Q: What does HSE06+SOC give for hole carriers in orthorhombic MgSnSr (Pnma)?
A: The maximum power factor divided by relaxation time at room temperature is 2.9 ×10¹⁰ W/(m K² s), the maximum power factor divided by relaxation time at 600 K is 8.9 ×10¹⁰ W/(m K² s) and the maximum power factor divided by relaxation time at 900 K is 17 ×10¹⁰ W/(m K² s).

Task: estimate the HSE06+SOC result for CB electrons in vacancy-ordered double perovskite Br6Rb2Ti.
Answer: maximum power factor divided by relaxation time at room temperature 21 ×10¹⁰ W/(m K² s), maximum power factor divided by relaxation time at 600 K 28 ×10¹⁰ W/(m K² s) and maximum power factor divided by relaxation time at 900 K 27 ×10¹⁰ W/(m K² s)

Task: estimate the HSE06+SOC result for hole carriers in beta-BaP2Zn2.
Answer: max. power factor/τ (Seebeck magnitude ≥ 100 μV/K, T = 300 K) 3.2 ×10¹⁰ W/(m K² s) and max. power factor/τ (Seebeck magnitude ≥ 100 μV/K, T = 600 K) 33 ×10¹⁰ W/(m K² s)

Q: What does HSE06 give for hole carriers in rhombohedral CsPrS2 (R-3m)?
A: The maximum power factor divided by relaxation time at room temperature is 17 ×10¹⁰ W/(m K² s), the maximum power factor divided by relaxation time at 600 K is 44 ×10¹⁰ W/(m K² s) and the maximum power factor divided by relaxation time at 900 K is 65 ×10¹⁰ W/(m K² s).

Q: What does r2SCAN+SOC give for hole carriers in tetragonal As2BaGe2 (P4_2mc) (remark: The undoped crystal's own electrons and holes change the coefficient by 10 μV/K or more up to 10¹⁸ per cm³ at 600 K and up to 10¹⁹ at 900 K, and the second set's often at heavier doping and lower temperature too. Those values hang on the gap, and on giving electrons and holes the same relaxation time. r2SCAN usually makes a gap too narrow. HSE06 gives these bands a gap of 0.69 eV)?
A: The maximum power factor divided by relaxation time at room temperature is 2.1 ×10¹⁰ W/(m K² s), the maximum power factor divided by relaxation time at 600 K is 5.6 ×10¹⁰ W/(m K² s) and the maximum power factor divided by relaxation time at 900 K is 9.6 ×10¹⁰ W/(m K² s).

Q: What does r2SCAN+SOC give for CB electrons in orthorhombic Ge5Ru3Y2 (Ibam) (remark: The undoped crystal's own electrons and holes change the coefficient by 10 μV/K or more up to 10²¹ per cm³ at 300 K, up to 10²¹ at 600 K and up to 10²¹ at 900 K, and the second set's often at heavier doping and lower temperature too. Those values, of which some even have their sign reversed, hang on the overlap, and on giving electrons and holes the same relaxation time. HSE06 gives these bands no gap)?
A: The maximum power factor divided by relaxation time at room temperature is 3.8 ×10¹⁰ W/(m K² s), the maximum power factor divided by relaxation time at 600 K is 1.4 ×10¹⁰ W/(m K² s) and the maximum power factor divided by relaxation time at 900 K is 0.12 ×10¹⁰ W/(m K² s).

Q: What does r2SCAN+SOC give for electrons in Ba2SrB2S6 (C2/m)?
A: The maximum power factor divided by relaxation time at room temperature is 7.6 ×10¹⁰ W/(m K² s), the maximum power factor divided by relaxation time at 600 K is 19 ×10¹⁰ W/(m K² s) and the maximum power factor divided by relaxation time at 900 K is 28 ×10¹⁰ W/(m K² s).

Q: What does r2SCAN+SOC give for holes in Mg4TeSe3 (R3m)?
A: The maximum power factor divided by relaxation time at room temperature is 3.7 ×10¹⁰ W/(m K² s), the maximum power factor divided by relaxation time at 600 K is 6.3 ×10¹⁰ W/(m K² s) and the maximum power factor divided by relaxation time at 900 K is 8.7 ×10¹⁰ W/(m K² s).